Simulation summary

Formula; Symmetry; Method; Formation energy per atom [eV/atom]
orthorhombic ScCoP; Pnma; r²SCAN; -1.1
SrAgSi; P-6m2; r²SCAN; -0.4
Ca2RhPd; P4/mmm; r²SCAN; -0.5
cubic Cs₇Np₃O₆Cl₁₂; I4̄3d; r²SCAN+rVV10; -2.5
BaPdAgSn2; I-4m2; r²SCAN; -0.6
cubic V₆FeGa; Pm3̄; r²SCAN; -0.2
Mg4Ir2InSn; P-6m2; r²SCAN; -0.4
hexagonal TiNbGaC; P6₃mc; r²SCAN; -0.8
Sc3Ir6Si5; Pmmn; r²SCAN; -1.1
Cs2RbNpF8; I-4m2; r²SCAN; -3.4
V2Cr2Al; C2/m; r²SCAN; -0.1
monoclinic Sc₂HfZr₃N₆; C2/m; r²SCAN; -2.0
orthorhombic MnAu₂; Cmcm; r²SCAN; -0.3
LiBaGaF6; P312; r²SCAN; -3.4
hexagonal Ba₃NdRu₂O₉; P6₃/m; r²SCAN; -2.5
triclinic C₁₆H₁₈Cl₂N₂OZn; P1̄; r²SCAN+rVV10; -0.2
rhombohedral LaYAl₆; R3m; r²SCAN; -0.4
RbRhF5; Imma; r²SCAN; -2.2
tetragonal Hf₅Fe₄Co; P4/mmm; r²SCAN; -0.2
monoclinic (NH₄)₂Cu₃(PO₃F)₄; P2₁/c; r²SCAN+U+rVV10; -1.7
TlHCO2; Pnna; r²SCAN; -0.9
tetragonal V₂Ga; I4/mmm; r²SCAN; -0.2
triclinic Ca₃Cm₂Sb₃O₁₄; P1̄; r²SCAN; -2.6
trigonal HoErO₂(CN₂); P3m1; r²SCAN; -2.5
triclinic LaNiCu₂; P1̄; r²SCAN; -0.2
orthorhombic Mg₉Ag₁₁Al₄; Cmmm; r²SCAN; -0.1
tetragonal Cs₂ThBrCl₅; I4mm; r²SCAN+rVV10; -2.5
orthorhombic V₆FePt; Amm2; r²SCAN; -0.2
NaAl(CN2)2; Pbcn; r²SCAN; -0.6
Zn2Ga4Al3; P3m1; r²SCAN; 0.1
hexagonal Mg₄IrPtSi₂; P6̄m2; r²SCAN; -0.7
Sc8As3PS3; R-3m; r²SCAN; -1.7